First-principles data

formula; space group; case; method; result
AcGaAlH; P3m1; temperature: 300, bands: hse06, carriers: holes, doping: 19; strained cells' levels (r2SCAN, without spin-orbit coupling); holes' deformation potential 3.8 eV
molybdenum sulfide selenide; P-6m2; temperature: 300, bands: hse06, carriers: holes, doping: 19; strained cells' levels (r2SCAN, without spin-orbit coupling); holes' deformation potential 4.2 eV
defect chalcopyrite zinc gallium selenide; -; temperature: 300, bands: hse06, carriers: holes, doping: 19; strained cells' levels (r2SCAN, without spin-orbit coupling); holes' deformation potential 1.7 eV
Li2Mg2Se3; R-3m; temperature: 300, bands: hse06, carriers: holes, doping: 19; strained cells' levels (r2SCAN, without spin-orbit coupling); holes' deformation potential 3.0 eV
ordered Sn0.5Ge0.5P2; Pnma; temperature: 300, bands: hse06, carriers: holes, doping: 19; strained cells' levels (r2SCAN, without spin-orbit coupling); holes' deformation potential 3.2 eV
TlNbCl6; R-3; temperature: 300, bands: hse06, carriers: holes, doping: 19; strained cells' levels (r2SCAN, without spin-orbit coupling); holes' deformation potential 0.8 eV
K3Au3P2; R-3m; temperature: 600, carriers: holes, doping: 19; DFT (r2SCAN); "holes' deformation potential 2.4 eV; electronic permittivity, as AMSET was given it 7.9"
lead chloride iodide; Pnma; temperature: 300, bands: hse06, carriers: holes, doping: 19; strained cells' levels (r2SCAN, without spin-orbit coupling); holes' deformation potential 1.0 eV